Simulation summary

CH adsorbed on Si-terminated NbSi2(10-12) precovered with 3.9 Si per nm², 1.53 nm² cell by rev-vdW-DF2 (remark: the surface itself rearranges; an adsorbed state may be short-lived; the search may have missed a lower arrangement of the layer) → nearest surface Si distance from adsorbate C 1.82 Å, nearest surface Nb distance from adsorbate C 2.33 Å, r(C–H) within the adsorbate 1.09 Å